| Crystal | Symmetry | System | Functional | Remark | Result |
|---|---|---|---|---|---|
| 4H-SiC | P63mc | Ca on Si's site, 4H polytype, charge +1, spin 3/2, on the quasi-cubic site of Si, about Cs symmetry, nucleus: C with 4 Si at 1.86 to 1.90 Å, 5.54 Å from the atom with the most spin, mean of 2 alike | DD-PBE0 on HSE06 geometries | a state with opposed spins is lower; the ground state is unsure | isotropic ¹³C hyperfine coupling a 2.94 MHz; axial ¹³C hyperfine coupling b (A∥ = a + 2b) 2.48 MHz; net spin on the atom (in its Voronoi cell) 0.064 electrons |
| cubic diamond (C) | - | single vacancy neighboring substitutional Al (Va_C–Al_C), charge -2, spin 1/2, about C2h symmetry, nucleus: C with 3 C at 1.50 to 1.52 Å and 1 Al at 2.02 Å, with the most spin, mean of 4 alike | r²SCAN on HSE06 geometries | in a test radical the isotropic part was over 25% off the all-electron value | isotropic ¹³C hyperfine coupling a 77.1 MHz; axial ¹³C hyperfine coupling b (A∥ = a + 2b) 20.4 MHz |